{"formula": "Cu₄PdSr", "sg": "P6̄m2, No. 187", "xc": "HSE12s", "density of states within about 0.2 eV of the Fermi level [states/eV per atom]": 0.270}
{"formula": "ZnZrSc", "sg": "P4/nmm, No. 129", "case": "using the ScZrAl cell parameters", "xc": "optB86b-vdW", "density of states within about 0.2 eV of the Fermi level [states/eV per atom]": 1.216}
{"formula": "SnTlMn", "sg": "I4mm, No. 107", "xc": "HSE06 hybrid DFT", "remark": "doubtful: it relaxed to a cell whose proportions differ from the given one's by over 8%", "density of states within about 0.2 eV of the Fermi level [states/eV per atom]": 0.478, "spin polarisation near the Fermi level [%]": -11.40, "elastic constant C11 [GPa]": 62.03, "elastic constant C12 [GPa]": 27.25, "elastic constant C13 [GPa]": 33.24, "elastic constant C33 [GPa]": 36.34}
{"formula": "full-Heusler SnCo₂Mn", "case": "(001) biaxial strain, ε∥ = +3%, ε⊥ = 0", "xc": "PBEsol+SOC", "density of states within about 0.2 eV of the Fermi level [states/eV per atom]": 0.402, "largest spin moment on one atom [μB]": 3.255, "largest orbital moment on one atom, in size [μB]": 0.037, "experimental value": "unstrained SnCo2Mn (L2_1, Fm-3m): ordered moment 3.6 μB (for Mn)"}